DFT results

We ran PBEsol on rock-salt CHf [Fm-3m] (biaxial ε∥ = -2%, (001) plane) and found that its lowest ω_opt(Γ) (< 0 if imaginary) is 414.6 cm^-1. We ran PBE on InN2Sc [P3m1] (with the lattice vectors of ScGaN2) and found that its lowest ω_opt(Γ) (< 0 if imaginary) is 104.2 cm^-1 and its average electronic part of the relative permittivity is 6.469. When B2PSb [R3m] (pressure: 8 GPa) is calculated with PBEsol, the lowest ω_opt(Γ) (< 0 if imaginary) is 142.2 cm^-1. We ran PET-OMAD-S (machine-learned potential) on MgO2Zn [P4/mmm] and found that its lowest ω_opt(Γ) (< 0 if imaginary) is 193.9 cm^-1. When STeZn2 [R3m] is calculated with PBEsol, the lowest ω_opt(Γ) (< 0 if imaginary) is 48.76 cm^-1. We ran rev-vdW-DF2 on Cd2SSe [P-4m2] and found that its lowest ω_opt(Γ) (< 0 if imaginary) is 43.13 cm^-1. When AlCo2CuO4 [C2/m] is calculated with PET-OMAD-S (machine-learned potential), the lowest ω_opt(Γ) (< 0 if imaginary) is 102.1 cm^-1. We ran PBE on Pb2SeTe [P3m1] (on the lattice of Hg2SeTe) and found that its lowest ω_opt(Γ) (< 0 if imaginary) is 28.76 cm^-1. When S2Si [P21/c] (biaxial ε∥ = +0.5%, (100) plane) is calculated with PET-OMAD-S+D3(BJ) (machine-learned potential), the lowest ω_opt(Γ) (< 0 if imaginary) is 86.24 cm^-1. When BiInIr [F-43m] is calculated with PET-MAD-S 1.6 (machine-learned potential), the lowest ω_opt(Γ) (< 0 if imaginary) is 121.6 cm^-1. When Al2CaO6Zr [P4/mmm] is calculated with SCAN, the lowest ω_opt(Γ) (< 0 if imaginary) is -240.7 cm^-1. We ran PBEsol on CdHgS2 [P-4m2] (-2.25% (001) biaxial strain, out-of-plane dimension fixed) and found that its lowest ω_opt(Γ) (< 0 if imaginary) is 22.38 cm^-1. We ran rigid-ion Morse (force field) on GeO6SiSn [P2] and found that its lowest ω_opt(Γ) (< 0 if imaginary) is -38.60 cm^-1. When Ga4SSe3 [P3m1] is calculated with SevenNet-0+D3(BJ) (machine-learned potential), the lowest ω_opt(Γ) (< 0 if imaginary) is 17.47 cm^-1. We ran PET-OMat-S (machine-learned potential) on PtNi4CuAl6 [Pm] and found that its lowest ω_opt(Γ) (< 0 if imaginary) is 75.47 cm^-1. When unstrained La2O3 (P-3m1) is measured, the electronic permittivity is 4 (from refractive index squared) and the refractive index is 2. We ran PBE on hexagonal La2O3 [P-3m1] (-2% uniaxial strain along [0001]) and found that its lowest ω_opt(Γ) (< 0 if imaginary) is 100.5 cm^-1, its average electronic part of the relative permittivity is 4.785, its mean long-wavelength refractive index is 2.188 and its birefringence (ne − no) is -0.016.